Computed values

- hexagonal CaHgO2 (space group #194): DFT-PBEsol ε(0) 7.9
- orthorhombic Ca4MgTe5 (space group #71), under biaxial strain of +1% in the (001) plane: PET-OMat-S (machine-learned potential) energy difference ΔE with respect to the unstrained lattice 1.457 meV atom⁻¹, average in-plane stress (tensile positive) 0.733 GPa
- orthorhombic Zn4Al (space group #65): DFT-HSE06 mean atomic volume 17.1 Å^3/atom
- M'-type YTaO4, under biaxial strain of -0.5% in the (010) plane: DFT-r2SCAN ε(0) 15.6
- SrMg4Sc (space group F-43m), +0.8% uniaxial strain along [110]: AM05 mean atomic volume 26.6 Å^3/atom
- orthorhombic ZrPdLi (space group #42): PET-OMat-S (machine-learned potential) mean atomic volume 17.2 Å^3/atom
- tetragonal Ag2CdSiO4 (space group #121): DFT-r2SCAN heat of formation -1.47 eV/atom
- tetragonal Lu3Ni2Au (space group #123): HISS bulk modulus B_0 98 GPa